| Formula | Symmetry | Functional | D_calc [g/cc] | Energy relative to competing phases [meV atom⁻¹] | E_coh per atom [eV/atom] | experiment |
|---|---|---|---|---|---|---|
| barium metatantalate (BaTa₂O₆) | Pbam, no. 55 | r²SCAN | 7.93 | -47 | 7.17 | BaTa2O6 (hexagonal, P6/mmm): density 7.65 g/cm³ (experimental density) |
| ThMgAsN | R3̄m, no. 166 | r²SCAN | 7.06 | -64 | 5.31 | - |